Ti$_{25.3}$Hf$_{6.5}$Ba$_{2.4}$O$_{65.9}$ glass
functional: r²SCAN
remark: a learned potential made the glass
total dielectric constant (electronic + ionic): 26.8

amorphous Si60Al40 oxynitride with 60% N
functional: r²SCAN
remark: a learned potential made the glass
total dielectric constant (electronic + ionic): 8.75

amorphous Sn79Al8Ga8Zn5 oxide
functional: r²SCAN
remark: a learned potential made the glass
total dielectric constant (electronic + ionic): 13.7

Si$_{18.5}$Na$_{8.5}$P$_{7.8}$Ba$_{2.2}$O$_{63}$ glass
functional: r²SCAN
remark: a learned potential made the glass
total dielectric constant (electronic + ionic): 5.27

Al$_{34.4}$La$_{8.1}$O$_{45.5}$N$_{12.1}$ glass
functional: r²SCAN
remark: a learned potential made the glass
total dielectric constant (electronic + ionic): 12.2

amorphous Hf10Te90 oxide
functional: r²SCAN
remark: a learned potential made the glass
total dielectric constant (electronic + ionic): 20.6

amorphous Al77La23 oxide
functional: r²SCAN
remark: a learned potential made the glass
total dielectric constant (electronic + ionic): 12.9

Al$_{28.8}$Sc$_{11.2}$O$_{60}$ glass
functional: r²SCAN
remark: a learned potential made the glass
total dielectric constant (electronic + ionic): 11.5

La$_{19.8}$Al$_{13.2}$Zr$_{5.8}$O$_{61.2}$ glass
functional: r²SCAN
remark: a learned potential made the glass
total dielectric constant (electronic + ionic): 21.8

Hf$_{27.9}$Zr$_{7.1}$Al$_{2.2}$O$_{42.1}$N$_{20.7}$ glass
functional: r²SCAN
remark: a learned potential made the glass
total dielectric constant (electronic + ionic): 24.0

Hf$_{31.9}$Al$_{3.5}$O$_{55.5}$N$_{9}$ glass
functional: r²SCAN
remark: a learned potential made the glass
total dielectric constant (electronic + ionic): 20.1

Hf$_{23.1}$Zr$_{6.3}$La$_{4.8}$Y$_{3}$O$_{47.1}$N$_{15.7}$ glass
functional: r²SCAN
remark: a learned potential made the glass
total dielectric constant (electronic + ionic): 25.2

Hf$_{17.6}$Zr$_{13.2}$La$_{3}$O$_{66.2}$ glass
functional: r²SCAN
remark: a learned potential made the glass
total dielectric constant (electronic + ionic): 21.4

amorphous In65Ga35 oxide
functional: r²SCAN
remark: a learned potential made the glass
total dielectric constant (electronic + ionic): 14.6

Zn$_{22.7}$Si$_{12.6}$Ga$_{6.7}$O$_{58}$ glass
functional: r²SCAN
remark: a learned potential made the glass
total dielectric constant (electronic + ionic): 9.21

GeSbTeSe glass (atomic ratio Ge:Sb:Te:Se = 21:10:9:60)
functional: r²SCAN
remark: a learned potential made the glass
total dielectric constant (electronic + ionic): 11.5